Simulation summary

1. V_O + N near the interface of a-HfO2 on a-SiO2, 2.0 Å into the amorphous HfO2 from interface 1: HSE06 (remark: one site in one model; a nearby site is lower; a lower state of another sort isn't counted; not checked against measurements) binding energy of N relative to a free N atom (positive if bound), charge state +1 before and after binding 4.13 eV
2. oxygen vacancy with an added nitrogen atom near the interface of Al2O3 deposited on GaN(0001), 1.1 Å into the amorphous Al2O3 from interface 2, the N face, (000-1), of GaN against Al2O3: r2SCAN (remark: one site in one model; not checked against measurements) binding energy of N relative to a free N atom (positive if bound), charge state +1 before and after binding 5.22 eV